DFT results

GaAl3As4 (space group P-43m)
functional: r²SCAN+SOC
undoped thermopower S at 900 K with relaxation time inversely proportional to the DOS: -753 μV K⁻¹

RuGa2 (space group #70), free holes
functional: r²SCAN+SOC
remark: The undoped crystal's own electrons and holes change the coefficient by 10 μV/K or more up to 10¹⁹ per cm³ at 600 K and up to 10¹⁹ at 900 K, and the second set's often at heavier doping and lower temperature too. Those values hang on the gap, and on giving electrons and holes the same relaxation time. HSE06 gives these bands a gap of 0.59 eV
Seebeck coefficient S at T = 900 K and doping concentration 1e+18 cm⁻³: 143 μV K⁻¹
Seebeck coefficient S at T = 900 K and doping concentration 1e+19 cm⁻³: 164 μV K⁻¹
Seebeck coefficient S at T = 900 K and doping concentration 1e+20 cm⁻³: 149 μV K⁻¹

HgBeS2 (space group Pna21)
functional: r2SCAN
piezoelectric stress coefficient e_33 maximized over crystal orientation: 0.30 C/m2
highest longitudinal piezoelectric charge constant d: 3.6 pC/N
maximum piezoelectric strain constant in shear: 8.1 pC/N
magnitude of d_h: 1.0 pC/N
largest longitudinal open-circuit electric field per unit uniaxial stress: 31.1 mV m/N
largest squared electromechanical coupling coefficient for thickness vibration: 0.5 %

orthorhombic TiNiSi
functional: HSE06+SOC
undoped electrical conductivity over relaxation time along the c axis at 300 K: 14 ×10¹⁸ per Ω m s
undoped electrical conductivity over relaxation time along the c axis at 600 K: 21 ×10¹⁸ per Ω m s
undoped electrical conductivity over relaxation time along the c axis at 900 K: 28 ×10¹⁸ per Ω m s

Ba2TmInSe5 (space group #36)
functional: r²SCAN+rVV10
r.m.s. amplitude of vibration of barium parallel to the a axis at 298 K: 0.095 Å
u_rms(Ba) along b at 298 K: 0.112 Å
root-mean-square displacement of barium along the c axis at 298 K: 0.113 Å
r.m.s. amplitude of vibration of thulium parallel to the a axis at 298 K: 0.091 Å
u_rms(Tm) along b at 298 K: 0.101 Å
root-mean-square displacement of thulium along the c axis at 298 K: 0.099 Å

GaPSeS3 (space group #1)
functional: r2SCAN
max. thickness-shear k²: 0.8 %
largest effective transverse piezoelectric coefficient of a clamped film: 0.16 C/m2
largest energy harvesting figure of merit e_31,f²/ε: 0.32 GPa

RbMnAs (space group P4/nmm)
functional: r²SCAN+rVV10
rms atomic displacement of rubidium per Cartesian direction at 298 K: 0.127 Å
rms atomic displacement of manganese per Cartesian direction at 298 K: 0.102 Å
rms atomic displacement of arsenic per Cartesian direction at 298 K: 0.100 Å

K3SbO3 (space group #198), at 300 K
functional: r2SCAN
third-order force as a percentage of the second-order force for classical thermal displacements: 24
four-phonon percentage of the total scattering rate of heat-carrying phonons: 22
percentage of lattice thermal conductivity from wave-like tunnelling: 37

Ba2ZnGa4Al3 (space group P-4m2)
functional: r2SCAN
temperature coefficient of resistivity at 300 K: 0.36 % per K
resistivity ρ at T = 77 K: 5.1 uOhm cm
resistivity of a 8 nm nanowire along the most favorable of the three axes at 300 K: 51 uOhm cm
current-weighted electron mean free path at 300 K: 8.4 nm
Drude scattering time τ at 300 K: 11 fs
Wiedemann–Franz estimate of κ_e at T = 300 K: 25 W/m·K

Ba3SrTi4O12 (space group #107), Ti 2p level, reference: titanium, in space group 194
functional: r2SCAN
VBM-referenced binding energy (BE): 455.51 eV
core-level shift: 1.71 eV
initial-state contribution to the binding energy shift: -0.03 eV
screening contribution to ΔE_B: 1.74 eV

MnGeTeO6 (space group #149)
functional: r²SCAN+U
root-mean-square displacement of oxygen along the c axis at 298 K: 0.078 Å
rms thermal displacement of O atoms normal to the c axis at 298 K: 0.073 Å

Ca2RhSbO6 (space group #14), at 300 K
functional: r2SCAN
phonon thermal conductivity along the a axis: 6.8 W/m·K
lattice thermal conductivity along the b axis: 7.1 W/m·K
phonon thermal conductivity parallel to c: 6.3 W/m·K

Sc2VO4(AsO4) (space group #119)
functional: r2SCAN
remark: signs depend on the cell's orientation
electronic part of the linear electro-optic coefficient r13: -0.32 pm/V
electronic part of the linear electro-optic coefficient r51: -0.27 pm/V

Ca5GeSe6 (space group #12), free holes
functional: HSE06+SOC
peak thermoelectric power factor per relaxation time at 300 K: 11 ×10¹⁰ W/(m K² s)
peak thermoelectric power factor per relaxation time at 600 K: 20 ×10¹⁰ W/(m K² s)
peak thermoelectric power factor per relaxation time at 900 K: 23 ×10¹⁰ W/(m K² s)

K3NbO(HF2)F5 (space group #15)
functional: r2SCAN
remark: has imaginary modes; without LO-TO splitting
top zone-centre optical mode: 1563 1/cm

Na2Zn2O3 (space group P21/c), electrons
functional: HSE06+SOC
Seebeck coefficient S at T = 300 K and doping concentration 1e+18 cm⁻³: -344 μV K⁻¹
Seebeck coefficient S at T = 300 K and doping concentration 1e+19 cm⁻³: -160 μV K⁻¹
Seebeck coefficient S at T = 300 K and doping concentration 1e+20 cm⁻³: -45 μV K⁻¹

Ag6SiO4(SeO4) (space group I41/amd), holes
functional: HSE06+SOC
peak thermoelectric power factor per relaxation time at 300 K: 4.3 ×10¹⁰ W/(m K² s)
peak thermoelectric power factor per relaxation time at 600 K: 9.4 ×10¹⁰ W/(m K² s)
peak thermoelectric power factor per relaxation time at 900 K: 12 ×10¹⁰ W/(m K² s)

WCoP2 (space group #194)
functional: PBEsol+SOC
Tc with μ* = 0.10: 1.6 K
Tc with μ* = 0.16: 0.36 K

AgMo3O6(PO4)2 (space group #11)
functional: r²SCAN+U
energy above the convex hull: 4 meV per atom
calculated density: 4.41 g/cc

magnesium monoxide (MgO) (space group #225), at 300 K
functional: r2SCAN
phonon frequency below which 50% of the heat is carried: 216 1/cm
phonon frequency below which 90% of the heat is carried: 401 1/cm

luzonite-type InGa3P4 (space group P-43m), Ga 2p core level, reference: gallium, in space group 64
functional: r2SCAN
VBM-referenced binding energy (BE): 1116.52 eV
core-level shift: 0.12 eV
initial-state contribution to the binding energy shift: -0.54 eV
screening contribution to ΔE_B: 0.67 eV

B2 NiGa (space group #221)
functional: r2SCAN
mean on-site interatomic force constant (IFC) for Ni: 82 N/m
mean on-site interatomic force constant (IFC) for Ga: 134 N/m

C3H6LiO7P (space group P-1)
functional: r²SCAN+rVV10
phonon free energy F_ph(50 K): 176 meV per atom
phonon free energy F_ph(100 K): 175 meV per atom
phonon free energy F_ph(200 K): 169 meV per atom
phonon free energy F_ph(298 K): 159 meV per atom
phonon free energy F_ph(600 K): 104 meV per atom
phonon free energy F_ph(1000 K): -10 meV per atom

Ga4SnS7 (space group #7)
functional: r2SCAN
c_v at 298 K: 0.430 kJ/(kg K)